Computed values

Si diffusion via the O–Si⁴⁺–O path at the +5.0%-strained SiO2/Si(111) interface (model A, hop around site 3, ∠Si–O–Si = 117° and 130°) by PET-MAD (a learned potential) -> E_f (relative to the atom in c-Si) 3.80 eV, migration barrier 1.81 eV